DFT results

| compound | symmetry | theory | remark | ΔH_mix relative to Sr₂AlInBi₄ (Pmma) and Sr₂AlPbBi₄ (Pmma) [meV per atom] |
|---|---|---|---|---|
| Sr4Al2InPbBi8 | Pmm2 | HSE06 | doubtful: it includes the strain energy of another functional's geometry | -2.123 |